formula; system; theory; remark; Arrhenius activation energy at 250 °C, relative to the adsorbed state [eV]; decadic logarithm of the rate coefficient in s⁻¹ for reaction out of the adsorbed state at 250 °C; log10 of the reverse rate constant in s⁻¹ at 250 °C; lg of the reactive collision probability at the surface at 250 °C
amorphous SiO2 with 4.1 OH per nm²; "reaction [C8H10O2Si]H* + RuO4 → [C8H10O2Si]ORuO2(OH)* at a full inhibitor layer of trimethoxy(phenyl)silane (bound by SiPh(OMe)3 + H* → SiC8H11O2* + CH4O; 2.1 per nm²), 1.45 nm² cell, gas at 10 Pa"; transition-state theory on rev-vdW-DF2//r2SCAN+rVV10; "not checked against measurements; one patch of a glass that a learned potential made; the slab has a lower form; with estimated vibrations"; 0.64; 5.1; -2.2; -7.4